First-principles data

[r2SCAN with HSE06 band edges] Cd3ZnS4 [P-43m], S-on-Cd antisite (S_Cd) (remark: further charges may be stable): zero-phonon energy for electron capture at a centre of charge +1 = 1.54 eV, Franck–Condon shift for electron capture at charge +1 = 0.40 eV, mean energy of the phonons coupled to electron capture by a center of charge +1 = 24 meV, classical barrier height Eb for radiationless electron capture at defect charge +1 = 0.80 eV, peak emission energy Eem for electron capture at charge +1 (if radiative) = 1.14 eV, free-to-bound emission linewidth at 300 K (electron capture in charge state +1) = 0.35 eV
[r2SCAN with HSE06 band edges] garnet-type Ca3Zn3Te2O12, Te-on-Zn antisite (Te_Zn) (remark: further charges may be stable): ZPL (h⁺ capture at q = +1) = 2.96 eV, relaxation energy E_rel (hole capture, initial charge +1) = 1.25 eV, ⟨ħω⟩ (h⁺ capture, initial q = +1) = 57 meV, HR factor S, lower limit (h⁺ capture, charge state +1) = 21.8, classical barrier for nonradiative hole capture in charge state +1 = 0.59 eV, peak emission energy Eem for hole capture at charge +1 (if radiative) = 1.71 eV
[r2SCAN with HSE06 band edges] GeTa2O6 [Cc], Ga on the Ge site (Ga_Ge): ZPL (h⁺ capture at q = -1) = 1.73 eV, relaxation energy E_rel (hole capture, initial charge -1) = 1.27 eV, ⟨ħω⟩ (h⁺ capture, initial q = -1) = 42 meV, HR factor S, lower limit (h⁺ capture, charge state -1) = 30.1, classical barrier for nonradiative hole capture in charge state -1 = 0.04 eV
[r2SCAN with HSE06 band edges] K3Zn2F7 [I4/mmm], zinc-on-potassium antisite, Wyck. 4e, frac. coords [0, 0, 0.18]: ZPL (h⁺ capture at q = -1) = 4.35 eV, relaxation energy E_rel (hole capture, initial charge -1) = 1.79 eV, ⟨ħω⟩ (h⁺ capture, initial q = -1) = 30 meV, HR factor S, lower limit (h⁺ capture, charge state -1) = 59.7, classical barrier for nonradiative hole capture in charge state -1 = 0.92 eV, peak emission energy Eem for hole capture at charge -1 (if radiative) = 2.56 eV
[r2SCAN with HSE06 band edges] dolomite (calcium magnesium dicarbonate), vacancy on the Mg sublattice (V_Mg) (remark: further charges may be stable): zero-phonon energy for electron capture at a centre of charge -1 = 4.58 eV, Franck–Condon shift for electron capture at charge -1 = 1.38 eV, mean energy of the phonons coupled to electron capture by a center of charge -1 = 101 meV, classical barrier height Eb for radiationless electron capture at defect charge -1 = 1.85 eV, peak emission energy Eem for electron capture at charge -1 (if radiative) = 3.20 eV, free-to-bound emission linewidth at 300 K (electron capture in charge state -1) = 0.90 eV
[r2SCAN with HSE06 band edges] La2MoO6 [I41/acd], interstitial H: ZPL (h⁺ capture at q = 0) = 2.99 eV, relaxation energy E_rel (hole capture, initial charge 0) = 0.92 eV, ⟨ħω⟩ (h⁺ capture, initial q = 0) = 77 meV, HR factor S, lower limit (h⁺ capture, charge state 0) = 12.0, classical barrier for nonradiative hole capture in charge state 0 = 1.15 eV, peak emission energy Eem for hole capture at charge 0 (if radiative) = 2.06 eV
[r2SCAN+rVV10 with HSE06 band edges] boron disulfide [P21/c], Br on the S site (Br_S), 4e (0.24, 0.03, 0.27): ZPL (h⁺ capture at q = -1) = 1.67 eV, relaxation energy E_rel (hole capture, initial charge -1) = 0.16 eV, ⟨ħω⟩ (h⁺ capture, initial q = -1) = 68 meV, classical barrier for nonradiative hole capture in charge state -1 = 3.46 eV, peak emission energy Eem for hole capture at charge -1 (if radiative) = 1.51 eV, FWHM at 300 K of the luminescence from hole capture by a centre of charge -1 = 0.27 eV
[r2SCAN with HSE06 band edges] 24R-carborundum [R3m], C interstitial (C_i): zero-phonon energy for electron capture at a centre of charge +2 = 1.62 eV, Franck–Condon shift for electron capture at charge +2 = 0.42 eV, mean energy of the phonons coupled to electron capture by a center of charge +2 = 113 meV, lower-bound Huang-Rhys factor for capture of an electron by the defect with charge +2 = 3.7, classical barrier height Eb for radiationless electron capture at defect charge +2 = 0.86 eV, peak emission energy Eem for electron capture at charge +2 (if radiative) = 1.20 eV
[r2SCAN with HSE06 band edges] SrZn2(AsO4)2 [P21/c], F on the O site (F_O), 4e (0.42, 0.21, 0.57): ZPL (h⁺ capture at q = -1) = 2.96 eV, relaxation energy E_rel (hole capture, initial charge -1) = 1.31 eV, ⟨ħω⟩ (h⁺ capture, initial q = -1) = 43 meV, HR factor S, lower limit (h⁺ capture, charge state -1) = 30.8, classical barrier for nonradiative hole capture in charge state -1 = 0.52 eV, peak emission energy Eem for hole capture at charge -1 (if radiative) = 1.65 eV
[r2SCAN with HSE06 band edges] α-zinc metaphosphate, S on the O site (S_O), 8f site, fractional coordinates 0.12, 0.07, 0.66 (remark: further charges may be stable): zero-phonon energy for electron capture at a centre of charge +1 = 5.40 eV, Franck–Condon shift for electron capture at charge +1 = 1.22 eV, mean energy of the phonons coupled to electron capture by a center of charge +1 = 72 meV, lower-bound Huang-Rhys factor for capture of an electron by the defect with charge +1 = 16.9, classical barrier height Eb for radiationless electron capture at defect charge +1 = 3.58 eV, peak emission energy Eem for electron capture at charge +1 (if radiative) = 4.18 eV
[HSE06] ZrMo2O8 [C2/m], interstitial O: zero-phonon energy for electron capture at a centre of charge +1 = 2.80 eV, Franck–Condon shift for electron capture at charge +1 = 1.79 eV, mean energy of the phonons coupled to electron capture by a center of charge +1 = 79 meV, classical barrier height Eb for radiationless electron capture at defect charge +1 = 0.14 eV, peak emission energy Eem for electron capture at charge +1 (if radiative) = 1.01 eV, free-to-bound emission linewidth at 300 K (electron capture in charge state +1) = 0.93 eV
[r2SCAN+rVV10 with HSE06 band edges] h-boron nitride, Ca on the B site (Ca_B): zero-phonon energy for electron capture at a centre of charge 0 = 3.02 eV, Franck–Condon shift for electron capture at charge 0 = 0.55 eV, peak emission energy Eem for electron capture at charge 0 (if radiative) = 2.47 eV, free-to-bound emission linewidth at 300 K (electron capture in charge state 0) = 0.60 eV